With RPBE on rescaled r²SCAN geometries, we obtain for a free-standing 0.21 nm thick (0001) film of Ru (P63/mmc) (1 atomic layer, 300 K, current along [11-20]) (remark: not checked against measurements) a width-normalised Sharvin conductance G_Sh/W of 9.00 G₀/nm, a ballistic conductance per unit area of 3.24 ×10¹⁵ S/m², a ballistic conductance per unit area relative to bulk of 2.26, a ratio of electrical conductivity to that of the bulk for a common constant relaxation time of 2.71 and a majority-spin fraction of the ballistic conductance of 39 %.

Calculations on 2L BN (parallel, Ab/Bc) (biaxial strain of +2%, stacking sequence read from the bottom up, capital letters denote anions) with optB86b-vdW (remark: not checked against measurements) yield a valence-band maximum (VBM) vs. vacuum above the slab of -5.927 eV and an E_CBM w.r.t. the vacuum above the top surface of -1.588 eV.

Calculations on the reaction O-[C4H12NSi]* + MoO2Cl2 → O-MoO2Cl* + [C4H12NSi]Cl at a full inhibitor layer of bis(dimethylamino)dimethylsilane (bound by SiMe2(NMe2)2 + H* → SiC4H12N* + C2H7N; 3.1 per nm²), less one molecule per cell, on amorphous Ta2O5 with 4.7 OH per nm² (1.27 nm² cell) with rev-vdW-DF2//r²SCAN+rVV10 (remark: not checked against measurements; one patch of a glass that a learned potential made; the slab has a lower form) yield a transition-state level, with the zero of energy at the separated reactants of 1.10 eV, an activation energy E_a referenced to the adsorbed state of 1.50 eV, a final-state energy with products adsorbed, relative to reactants at infinite separation of 0.06 eV and an energy of the separated products relative to the separated reactants of -0.10 eV.

With CCSD(T)//ωB97X-D3(BJ), we obtain for the gas-phase dissociative electron attachment e⁻ + GeMe(OH)2 → GeMe(OH)⁻ + OH (remark: not checked against measurements) a 0 K thermochemical threshold energy of 2.47 eV.

With HSE06 on r²SCAN geometries, we obtain for a Ga atom (bonded to 4 O; 3.69 Å from the defect) at interstitial H (charge -1; as H on metal; nearest metals Zn at 1.7 Å, In at 1.9 Å, In at 3.0 Å, In at 3.3 Å and Ga at 3.4 Å) in amorphous oxide with a metal composition of In:Ga:Zn = 3:1:1 (remark: such values missed their lab check; a learned potential made the glass; usually not the lowest form at this charge) a ⁷¹Ga quadrupolar coupling constant C_Q of 30.2 MHz.

With transition-state theory on r²SCAN+rVV10, we obtain for the reaction O-H* + Hf(OtBu)4 → O-Hf(OtBu)3* + tBuOH (Hf(OtBu)4 = tetrakis(tert-butoxo)hafnium) on amorphous TiO2 surface with an OH density of 4.1 nm⁻² (1.46 nm² periodic slab, gas held at 10 Pa) (remark: not checked against measurements; an upper limit; one patch of a glass that a learned potential made; the path is probably at a poor site) an Arrhenius activation energy for desorption of the gaseous product at 250 °C of 0.70 eV, a log10(A_des / s⁻¹) for the gaseous product at 250 °C of 18.5 and a decadic logarithm of the rate constant for release of the gaseous product from the surface in s⁻¹ at 250 °C of 11.8.

With r²SCAN+rVV10, we obtain for the reaction [C4H9S]* + Ru(chd)(CO)3 → [C4H9S]Ru(chd)(CO)2* + CO (Ru(chd)(CO)3 = tricarbonyl(1,3-cyclohexadiene)ruthenium) at a full inhibitor layer of butanethiol (bound by BuSH → C4H9S* + ½ H2; 5.6 per nm²), less one molecule per cell, on bare TiN(100) surface (supercell area of 1.78 nm²) (remark: not checked against measurements; a higher saddle may lie on the way; an unconfirmed saddle; the reference layer relaxed to a lower form) a transition-state level, with the zero of energy at the separated reactants of 2.28 eV and an activation energy E_a referenced to the adsorbed state of 2.77 eV.

With r²SCAN with half a core hole, we obtain for an O atom (neighbours In at 2.11 Å (which has 6 O), In at 2.16 Å (6 O), In at 2.27 Å (6 O), In at 2.39 Å (6 O)) in amorphous oxide with a metal composition of In:Ga:Zn = 2:2:1 (defect-free, melt-quenched sample 3, broadened by 1 eV, energy scale aligned to the experimental peak of ZnO) (remark: such values missed their lab check; a learned potential made the glass) an O K-edge onset energy (σ = 0.25 Mb) of 531.23 eV, an O K-edge XAS centroid (528–548 eV) of 538.43 eV, an O K-edge NEXAFS peak position (1st of 3) of 532.7 eV, an O K-edge absorption peak energy (2nd of 3 peaks) of 538.1 eV and an O K-edge absorption peak energy (3rd of 3 peaks) of 543.5 eV.

With r²SCAN ΔSCF on r²SCAN+rVV10 geometries, we obtain for a surface Zr atom (bonded to 6 O, and to O of the adsorbate; 1.8 Å below the adsorbate-free surface's top heavy atom) beside reacted acetylacetone (enol) (split into C5H7O2 (on Zr) and H (on O)) on OH-terminated m-ZrO2(-111) (4.5 bridging OH nm⁻²) (surface coverage 0.75 nm⁻²) (remark: its lab check passed, but had no case like this; its calibration, in a metal, may not carry over; other products may be lower; less sure for a transition metal in a compound) an E_B(Zr 3d5/2) (adsorbate-free surface E_vac = 0, calibrated to one experimental line) of 186.22 eV.

Calculations on Cu(hfac)(vtms) adsorbed on Al-terminated θ-CuAl2(001) precovered with 15.9 Al per nm² (1.83 nm² cell, hfac: hexafluoroacetylacetonate, vtms: vinyltrimethylsilane, SiC5H12) with rev-vdW-DF2 (remark: the surface itself rearranges; a bond is so stretched that an adsorbate may be little more than its pieces; an adsorbed state may be short-lived; it may split as it lands) yield a d_min(Cu–Al), adsorbate Cu to surface Al of 2.44 Å, a d_min(O–Al), adsorbate O to surface Al of 1.80 Å, a d_min(C–Al), adsorbate C to surface Al of 2.12 Å, a d(Cu–C) in the adsorbate of 2.18 Å, a length of the longest C-C bond within the adsorbed species of 1.52 Å and a length of the longest C-Si bond within the adsorbed species of 1.89 Å.

Calculations on the reaction MoO2I2* + BH2* → MoO2I* + BH2I* on Mo(321) with optB88-vdW//rev-vdW-DF2 (remark: this method puts whole depositions too far uphill) yield a ΔE of reaction with adsorbates at infinite separation of 1.14 eV.

Calculations on a germanium–chlorine defect pair (Ge_Si–Cl_i) in Si-I (charge +1, C1 symmetry, atom: the defect's Cl, with 2 Si as neighbours) with r2SCAN (remark: may depend on the cell's size and k-points) yield an Einstein frequency along the stiffest axis (all other atoms fixed) of 408 cm-1, a second-highest vibrational wavenumber from the single-atom partial Hessian (all other atoms frozen) of 230 cm-1 and a single-atom vibrational frequency in the softest direction with all other atoms frozen of 85 cm-1.